First-principles data

When Si2 Sn2 Sr3 (space group Immm, no. 71) is calculated with r2SCAN meta-GGA, the density of states at the Fermi energy including spin-orbit interaction is 0.51 per eV per atom.